[r²SCAN] Cd3Zn2S4Te in R3m: lowest Γ-point phonon frequency excluding acoustic modes (imaginary reported as negative) = 28.20 cm-1, average lattice thermal conductivity at 300 K = 6.563 W m⁻¹ K⁻¹, in-plane (⊥ c) lattice thermal conductivity at 300 K = 7.660 W m⁻¹ K⁻¹, direction-averaged lattice contribution to the thermal conductivity at 300 K with every element isotopically pure = 6.755 W m⁻¹ K⁻¹
[GGA-PBEsol] Nb3Rh in Pm-3n: lowest Γ-point phonon frequency excluding acoustic modes (imaginary reported as negative) = 107.8 cm-1